First-principles data

At the r²SCAN level, the point defect In_Cd (site 2 of 2) in tetragonal Cd₃Mg₃Se₈Zn₂ (P4̄) (sublattice concentration 1/6) shows a substitution energy of 1.13 eV.

At the r²SCAN+SOC level, rhombohedral AlBa₂Pt₂ (R3̄m) shows an electronic density of states near the Fermi level (within about 0.2 eV) of 0.679 states/eV per atom.

At the PET-OMat-S (machine-learned potential) level, tetragonal Pd₃Pt₄Sb (I4/mmm) shows an E_f of -0.16 eV per atom.

According to PBEsol, the point defect Bi_Sb in rhombohedral Al₇P₄Sb₃ (R3) (sublattice concentration 1/12) has a calculated maximum gap around the Fermi energy of 1.128 eV and a calculated electronic gap between occupied and empty levels of 1.128 eV.

At the PBEsol level, a (110) film of TaNbVW (about 11 Å thick, with Ti for the outermost Nb) shows an electronic density of states near the Fermi level (within about 0.2 eV) of 1.389 states/eV per atom.

At the MVS level, TiAl3-type Pd3In (I4/mmm) shows an electronic density of states near the Fermi level (within about 0.4 eV) of 0.441 states/eV per atom.

At the PBEsol level, a tetragonal Ag₃Al₃Cu(110) slab (I4mm) (film 10.5 angstroms in thickness) shows a calculated energy band gap of 0.00 eV.

According to HSE06, the (001) surface of BaAs2P (C2/m) (4.5 Å film) has a calculated min. direct gap of 0.792 eV.

At the SevenNet-l3i5 (machine-learned potential) level, the neutral point defect Va_Cd in tetragonal CdMg₂O₄Zn (P4/mmm) (32-site supercell, all Δμ = 0 relative to the elemental phases) shows a formation enthalpy of 2.89 eV.

At the PBEsol level, a neutral Mg interstitial in MgNi2AsO6 (R3) (40-atom cell) shows an electronic density of states near the Fermi level (within about 0.4 eV) of 0.225 states/eV per atom, a degree of spin polarisation around EF of 70.69 %, a total spin magnetic moment of the cell of 14 μ_B and a largest on-site spin moment of 1.383 μ_B.

At the r²SCAN level, a neutral Ti vacancy (site 1 of 3) in HfTi5Ga6 (Immm) (36-atom cell, from the pure elements) shows a formation enthalpy of 1.83 eV.

According to PBEsol, a neutral Mg-on-Ga antisite (site 1 of 2) in MgZrGa6 (P4/mmm) (32-atom cell, from the pure elements) has a formation enthalpy of 0.12 eV.

At the r²SCAN level, the point defect P_O (5-fold site) in GdFeO3-type O₃TiY (sublattice concentration 1/24) shows a lattice parameter a of 5.769 angstrom, a b of 7.662 angstrom, a length of lattice vector c of 5.376 angstrom, an avg. dopant–NN distance (2 neighbors) of 2.255 angstrom and a relative change in mean atomic volume of 3.224 %.

At the PBEsol level, tetragonal AlAu₈ (I4/mmm) shows an atomic volume of 16.8 Å³/atom.

According to r²SCAN+D3(BJ)-ATM, monoclinic BaI₂O₆ (C2/c) has a calculated energy band gap of 4.09 eV.

According to LDA, a monoclinic Br₂Pb₃S₂(001) slab (C2/m) (film 7.6 angstroms in thickness) has an electron affinity of 4.20 eV.

According to r²SCAN, a neutral Ta vacancy in Ta4Al5 (I4/mmm) (27-atom cell) has an average outward displacement of the defect's nearest neighbors of -0.039 angstrom and a maximum host-atom displacement of 0.107 angstrom.

According to PBEsol, the point defect Ti_Al (site 2 of 3) in orthorhombic aluminum tetraoxycarbide (Cmc2₁) (sublattice concentration 1/24) has a total spin magnetic moment of the cell of 0.926 μ_B and a largest on-site spin moment of 0.641 μ_B.

At the HSE12 level, the (110) surface of SrBiBS4 (C2/m) (11.2 Å film) shows a calculated min. direct gap of 3.175 eV.

According to HSE06, the (100) surface of HgGeSe (Pmn21) (7.8 Å film) has an electron affinity of 4.05 eV.

According to HSE06, a tetragonal CdGeS₄Tl₂(001) slab (I4̄2m) (film 6.5 angstroms in thickness) has an ionization potential of 6.06 eV.

According to r²SCAN, a slab cut parallel to the (101̄1) plane of Li₂Na₂PbSb₂ (≈8-Å-thick layer, indices in the ordered crystal's lattice basis) has an electron affinity of 3.24 eV.

According to MACE-MPA-0 (machine-learned potential), orthorhombic B₂Fe₂Ni (Immm) has a mixing enthalpy with respect to Immm Fe₃B₂ and Immm Ni₃B₂ of -13.02 meV/atom.

At the HSEsol level, a rhombohedral Au₂Mg₄Ni(101̄0) slab (R3̄m) (film 3.9 angstroms in thickness) shows a calculated energy band gap of 0.00 eV.